Computed values

Formula; Space group; Case; Theory; Remark; Result
orthorhombic CuAgSc2; Cmcm, orthorhombic; -; r2SCAN; -; computed electronic band gap 0.00 eV
LiBC; P63/mmc; -; SevenNet-l3i5 (machine-learned potential); -; enthalpy of formation -0.43 eV/atom
orthorhombic Zn2NiCoSc2; Pmma, orthorhombic; 2 + 2 superlattice; WC; doubtful: it includes the strain energy of another functional's geometry; enthalpy of formation -0.42 eV/atom
cubic ZnMg3S4; P-43m, cubic; -; G0W0+BSE; -; "reflectivity at 589 nm 14.62 %; index of refraction at 589 nm 2.238"
hexagonal PtAgB; P-6m2, hexagonal; 2 + 2 superlattice; r2SCAN; -; DOS within ~0.4 eV of E_F 0.276 states/eV per atom
tetragonal GaAlMg2Y2La2; P4mm, tetragonal; 1 + 1 superlattice; r2SCAN; -; enthalpy of formation -0.34 eV/atom
monoclinic NiCoMn2Si2; P2_1/c, monoclinic; 2 + 2 superlattice; PBEsol; -; enthalpy of formation -0.50 eV/atom
orthorhombic Nb2NaLiSe6; Amm2, orthorhombic; -; PET-OMat-S (machine-learned potential); -; ω_max(Γ) of the simulation cell 335.1 1/cm
Zr3CuAuIn; P4/mmm; 1 + 1 superlattice; BEEF-vdW; -; V/N 20.1 A^3/atom
KNaPo; P4/nmm; -; HSE06+BSE; -; optical transition energy (median) 3.670 eV
orthorhombic RbKBr2F2; Cmmm, orthorhombic; 1 + 1 superlattice; HSE06; -; V/N 26.2 A^3/atom
BaSrAt4; P-3m1; 1 + 1 superlattice; r2SCAN+rVV10; -; electron effective mass 0.25 mₑ
tetragonal AlInZrTa; P4mm, tetragonal; -; rMS-RPBEl; -; DOS within ~0.4 eV of E_F 0.510 states/eV per atom
hexagonal Sn2Ti3Zr3; P-6m2, hexagonal; 1 + 1 superlattice; HSE06; -; DOS within ~0.4 eV of E_F 0.717 states/eV per atom
tetragonal AuFeY2; P4/mmm, tetragonal; -; r2SCAN; doubtful; largest atomic spin magnetic moment 2.625 Bohr magnetons
tetragonal RhLaBC; P4/nmm, tetragonal; -; vdW-DF-cx; -; computed electronic band gap 0.00 eV